Computed values

(1 1 0) intermetallic Ta$_{2}$Ru$_{3}$ surface (I4/mmm), 4.5 Å thick film by r2SCAN => surface energy 2.34 J/m^2
CaPdPtGe2 (P4/nmm), (100) surface, 4.3 Å film by PBEsol => surface energy 1.05 J/m^2
Ag2Zn2TeO6 (C2/m), (010) surface, 4.6 Å film by MACE-MPA-0 (machine-learned potential) => surface energy 0.52 J/m^2
(1 0 0) intermetallic Y$_{4}$ZnGa$_{3}$ surface (Imm2), 7.9 Å thick film by r2SCAN+rVV10 => surface energy 1.40 J/m^2
(10$\bar{1}$0) intermetallic Ca$_{6}$PdBi$_{2}$ surface (P$\bar{6}$2m), 14.5 Å thick film by r2SCAN => surface energy 0.53 J/m^2
barium copper silicide BaCuSi (P4/nmm), (1 0 0) surface, 8.3 Å thick film by rVV10 (remark: doubtful: it includes the strain energy of another functional's geometry) => surface energy 0.77 J/m^2
cesium iodide CsI$_{4}$ (P2$_{1}$/c), (0 0 1) surface, 20.4 Å thick film by TM (remark: doubtful: it includes the strain energy of another functional's geometry) => surface energy 0.11 J/m^2
Ti4RhAg (P4/mmm), (110) surface, 8.5 Å film by r2SCAN => surface energy 2.12 J/m^2
yttrium palladium arsenide Y$_{2}$PdAs$_{2}$ (P6$_{3}$mc), (11$\bar{2}$0) surface, 8.5 Å thick film by SevenNet-0 (machine-learned potential) => surface energy 1.06 J/m^2
AlNbO4 (P21212), (010) surface, 4.9 Å film by PBEsol => surface energy 1.11 J/m^2
(10$\bar{1}$0) intermetallic Zr$_{3}$Ir$_{2}$AuAl$_{3}$ surface (P$\bar{6}$2m), 18.9 Å thick film by PBEsol => surface energy 2.27 J/m^2
(1 0 0) intermetallic Ru$_{4}$Ir$_{4}$Co surface (I4/mmm), 8.0 Å thick film by PBEsol => surface energy 3.47 J/m^2
Ni5Ga4Al (P4/mmm), (101) surface, 8.5 Å film by r2SCAN => surface energy 2.04 J/m^2
(0 0 1) intermetallic BaRh$_{4}$Sn$_{6}$ surface (I$\bar{4}$2m), 14.4 Å thick film by vdW-DF3-opt2 (remark: doubtful: it includes the strain energy of another functional's geometry) => surface energy 1.07 J/m^2
Mg3La3AuIn2 (P-62m), (10-10) surface, 6.6 Å film by HSE06 (remark: doubtful: it includes the strain energy of another functional's geometry) => surface energy 1.06 J/m^2
lithium manganese iridium oxide LiMnIrO$_{6}$ (P312), (11$\bar{2}$0) surface, 5.0 Å thick film by HSE06 (remark: doubtful: it includes the strain energy of another functional's geometry) => surface energy 0.45 J/m^2
Ta2Nb2Mn (I4/mmm), (001) surface, 8.1 Å film by r2SCAN => surface energy 2.86 J/m^2
(1 0 0) intermetallic Zr$_{2}$Rh$_{2}$Au surface (P4/mbm), 7.3 Å thick film by HISS (remark: doubtful: it includes the strain energy of another functional's geometry) => surface energy 2.00 J/m^2
(1 0 0) intermetallic WMoCr surface (P4/nmm), 7.6 Å thick film by HSE12s+SOC (remark: doubtful: it includes the strain energy of another functional's geometry) => surface energy 3.91 J/m^2
(1 1 0) intermetallic VMo surface (Fd$\bar{3}$m), 4.3 Å thick film by r2SCAN+D3(BJ)-ATM => surface energy 3.23 J/m^2
aluminum gallium nitride AlGaN$_{2}$ (P3m1), (11$\bar{2}$0) surface, 4.7 Å thick film by WC (remark: doubtful: it includes the strain energy of another functional's geometry) => surface energy 2.36 J/m^2
Mn2Fe5Al (I4/mmm), (100) surface, 9.7 Å film by MACE-MPA-0 (machine-learned potential) => surface energy 2.36 J/m^2
scandium bismuth oxide ScBiO$_{3}$ (Pnma), (1 0 0) surface, 5.8 Å thick film by r2SCAN => surface energy 0.88 J/m^2
Au4In2Sb (R-3m), (11-20) surface, 3.6 Å film by HSE06 (remark: doubtful: it includes the strain energy of another functional's geometry) => surface energy 0.48 J/m^2